We ran DFT-PBE on Pt2NiIn in C2/m (remark: doubtful: it includes the strain energy of another functional's geometry) and found that its formation enthalpy is -0.16 eV per atom.
We ran GLLB-SC on ordered Hf0.25Ti0.75O2 in I-42m (remark: doubtful) and found that its CBM effective mass is 1.75 m₀.